First-principles data

[transition-state theory on optB88-vdW//r2SCAN+rVV10] O-terminated TiN(111) with 1 ML O on the sites of the next N layer and H on 1/3 of the O atoms, reaction O-[C6H11]* + Ru(EtCp)2 → O-Ru(EtCp)* + [C6H11]EtCp (Ru(EtCp)2 = bis(ethylcyclopentadienyl)ruthenium) at a full inhibitor layer of 3-hexyne (bound by hexyne + H* → C6H11*; 3.1 per nm²), lateral cell area 1.62 nm², under 10 Pa of gas (remark: not checked against measurements; from a constrained structure, not a true saddle; other bonds change too; with estimated vibrations): log10[k(250 °C)/s⁻¹] for the adsorbed precursor state reacting = -52.8
[transition-state theory on HSE06-D3(BJ)//r2SCAN+rVV10] amorphous HfO2 with 6.7 OH per 100 Å² of surface, reaction Hf(NEtMe)4 → Hf(NEtMe)3* + NEtMe* (Hf(NEtMe)4 = tetrakis(ethylmethylamido)hafnium), lateral cell area 1.19 nm², under 10 Pa of gas (remark: r2SCAN+rVV10 missed its lab check on sticking probabilities; crowded by its periodic images; includes a rearrangement of the surface; one patch of a glass that a learned potential made; with estimated vibrations): log10[k(250 °C)/s⁻¹] for the adsorbed precursor state reacting = -0.1